CsLiTiF6 (P312), (11-20) surface, 10.6 Å film by MS-B86bl => E_vac − E_CBM 3.72 eV
orthorhombic Si3C (No. 63), (001) slab, 8.3 Å thick film by r2SCAN => near-Fermi-level density of states (DOS, window half-width ≈ 0.2 eV) 0.447 states/eV per atom
rhombohedral PbGa2Br6 (No. 146), neutral vacant bromine site (VBr) (site 2 of 2), 36-atom simulation cell by r2SCAN+D3(BJ) => net spin magnetisation per cell 1 Bohr magnetons, highest spin magnetic moment among all atomic sites 0.203 Bohr magnetons
tetragonal Sn4AgPt3Ba2 (No. 115), neutral vacant platinum site (VPt) (5-fold site), 30-atom simulation cell by HISS => near-Fermi-level density of states (DOS, window half-width ≈ 0.4 eV) 0.411 states/eV per atom
monoclinic ScBa2P2 (No. 15), selenium dopant on a phosphorus site (SeP), 1 out of 12 by r2SCAN => substitution energy E_sub -0.54 eV
LaIrSbO6 (P312), (11-20) surface, 7.9 Å film by r2SCAN => avg. NN distance r_NN 1.980 Å, film thickness measured between the outermost atomic centers 7.135 Å, shortest interatomic distance 1.867 Å
Nb4GaGe (P4/mcc), (101) surface, 10.0 Å film by vdW-DF2 (remark: doubtful: it includes the strain energy of another functional's geometry) => surface energy γ 1.62 J m-2
cubic Mo13Nb3 (No. 221), neutral vacant niobium site (VNb), 32-atom simulation cell by r2SCAN+D3(BJ) => near-Fermi-level density of states (DOS, window half-width ≈ 0.4 eV) 0.619 states/eV per atom
CaRhFeAs2 (F222) by r2SCAN => computed electronic band gap 0.00 eV
hexagonal SnCu3 (No. 194), manganese dopant on a copper site (MnCu), 1 out of 18 by PBEsol+DMFT => largest local d moment surviving at long times in the paramagnet 3.421 Bohr magnetons, max. instantaneous d moment 3.575 Bohr magnetons
orthorhombic Sc2Te3 (No. 71), (010) slab, 14.4 Å thick film by HISS => computed electronic band gap 1.39 eV
orthorhombic InAg2Au3 (No. 59), (100) slab, 7.2 Å thick film by r2SCAN+SOC (remark: doubtful: it includes the strain energy of another functional's geometry) => surface energy γ 0.78 J m-2
rhombohedral Sr2AsI (No. 166), (11-20) slab, 9.1 Å thick film by r2SCAN => valence band maximum below the vacuum level 3.55 eV
Ir3Pt (P4/mmm), (110) surface, 9.6 Å film by HSE06 => computed electronic band gap 0.00 eV
rhombohedral InAu4Sc2Mg (No. 166), (11-20) slab, 11.7 Å thick film by PET-OMAD-S (machine-learned potential) => surface energy γ 1.09 J m-2
rhombohedral CuAuBa2 (No. 160), (11-20) slab, 11.4 Å thick film by r2SCAN => avg. NN distance r_NN 2.951 Å, film thickness measured between the outermost atomic centers 9.184 Å, shortest interatomic distance 2.593 Å
Ruddlesden–Popper Mn2Ca3O7 (No. 36), aluminum dopant on a manganese site (AlMn), with 12.5% aluminum by LDA (remark: not the ground state) => net spin magnetisation per cell 20 Bohr magnetons, highest spin magnetic moment among all atomic sites 2.523 Bohr magnetons
tetragonal Al3Co2Rh (No. 123), (110) slab, 4.1 Å thick film by HSE06 => net magnetic moment μ 0.56 Bohr magnetons per atom
ScInN2 (Pmc21), neutral N vacancy (site 2 of 2), 32-atom cell by r2SCAN => net spin magnetisation per cell 1 Bohr magnetons, highest spin magnetic moment among all atomic sites 0.071 Bohr magnetons
tetragonal PtIr8 (No. 139), (101) slab, 13.9 Å thick film by WC => E_vac − E_F 5.37 eV
tetragonal CaSrSb (No. 139), (100) slab, 9.7 Å thick film by HSE12s => computed electronic band gap 0.23 eV
HfTi3Pd2 (P4mm) by r2SCAN => cell volume per atom 16.8 Å³ per atom
monoclinic MoZnO4 (No. 13), germanium dopant on an oxygen site (GeO) (2-fold site), with 6.25% germanium by HSE06 => average distance from the dopant atom to the nearest neighboring atom 1.838 Å, relative change in volume per atom 12.70 %
monoclinic Sn2SiTe3S (No. 8) by r2SCAN => ΔH_f -0.22 eV atom⁻¹
tetragonal Ru4Zr5Sc (No. 123) by PBEsol => single-crystal elastic constant C33 203.2 GPa, single-crystal elastic constant C44 55.40 GPa, ν (Hill average) 0.310, polycrystalline P-wave velocity 5.230 km/s, S-wave velocity of the polycrystalline material 2.745 km/s, θ_D from elastic constants 349.3 K
hexagonal CuMgP (No. 186), (11-20) slab, 7.9 Å thick film by r2SCAN => valence band maximum below the vacuum level 4.30 eV
rhombohedral AlGa4In2As7 (No. 160), neutral aluminum-on-gallium antisite defect (AlGa) (site 1 of 4), 56-atom simulation cell by r2SCAN => computed largest energy gap near the Fermi level 0.383 eV, computed HOMO-LUMO energy gap ΔE_HL 0.383 eV
orthorhombic Ni5Pd2Fe (No. 55), manganese dopant on an iron site (MnFe), 1 out of 4 by PBEsol => a 5.088 Å, b-axis length 10.18 Å, length of lattice vector c 3.610 Å, mean dopant–neighbour distance over the 12 closest atoms 2.557 Å, relative change in volume per atom 0.290 %
zinc-blende BeS (No. 216), iridium dopant on a beryllium site (IrBe), 1 out of 27 by r2SCAN => substitution energy E_sub 4.58 eV
Mg3HfZr2N6 (C2/m) by PET-OMat-S (machine-learned potential) => shear modulus (VRH average) 122.4 GPa, E_VRH 297.7 GPa, frequency of the highest optical mode at Γ in the computed cell 628.1 cm⁻¹, mixing energy relative to MgHfN2 and MgZrN2 in the R-3m structure 0.633 meV atom⁻¹, ν (Hill average) 0.216, polycrystalline P-wave velocity 7.372 km/s
NdB3O6 (C2/c) by r2SCAN => computed electronic band gap 2.42 eV
monoclinic Bi3AsS3 (No. 11), neutral vacant bismuth site (VBi) (next to 1 As and 6 S), 28-atom host supercell, chemical potentials taken from the elemental phases by r2SCAN => formation energy 4.13 eV